Computed values

Q: What does r²SCAN give for a FeB-type YCu(2 1 0) slab [Pnma]?
A: The surface energy is 1.2 J/m².

Task: estimate the r²SCAN result for V2Cu3Sb4 [P6_3/mmc].
Answer: density 7.73 g/cm³, energy above the lowest-energy combination of other phases 37 meV atom⁻¹, E_coh 3.56 eV per atom and N(EF) 0.28 per eV per atom

Task: estimate the a hydrogen-like model (on r²SCAN's band mass) result for Se_As in Be2GeSiAs4 [I-4] (remark: a hydrogen-like estimate).
Answer: donor ionisation energy (EC − ED) 0.03 eV and depth ΔE of the deepest defect level from the closer of Ec and Ev 0.03 eV

Q: What does the study of adsorption in HSE06+D4 (starting from r²SCAN's structures) give for an yttrium pyrogermanate(1 1 0) slab [C2/m]?
A: The E_ads of OH (HSE06+D4) is 1.88 eV.